{"formula": "step *Ir(acac)3 + *O → *Ir(CH3C(O)CC(CH3)O)(acac)2 + *OH on the (211) facet of iridium", "case": "acac: acetylacetonate", "xc": "optB88-vdW//rev-vdW-DF2", "remark": "the same calculation in rev-vdW-DF2 missed its lab check", "activation barrier from the separately adsorbed reactants [eV]": 1.24}
{"formula": "cyclo[C(C(CH2)2)CHCHC(CH3)CHCH](ads) + O(ads) → cyclo[C(C(CH2)2)CCHC(CH3)CHCH](ads) + OH(ads) on Ru(10-15)", "xc": "RPBE//rev-vdW-DF2", "activation barrier from the separately adsorbed reactants [eV]": 1.82}
{"formula": "reaction MoO2F2* + B* → MoO2F* + BF* on Mo(110) precovered with 23.2 B per nm²", "case": "A = 1.12 nm²", "xc": "optB88-vdW//rev-vdW-DF2", "remark": "the same calculation in rev-vdW-DF2 missed its lab check on clean surfaces' barriers", "activation barrier from the separately adsorbed reactants [eV]": 0.50}
{"formula": "the reaction Rh(EtCp)(cod)* + H* → Rh(cod)* + EtCpH* on Rh(211)", "case": "EtCpH: 1-ethylcyclopentadiene, cod: 1,5-cyclooctadiene", "xc": "RPBE//rev-vdW-DF2", "remark": "the barrier may be far too high, as the path may not begin at the reactant's lowest pose; only an estimate, as no saddle converged", "activation barrier from the separately adsorbed reactants [eV]": 1.16}